DFT results

Pb2TiHfO6 [P4/mmm], at 4 GPa / LDA+U / orientationally averaged effective hole mass (harmonic average): 0.423 m0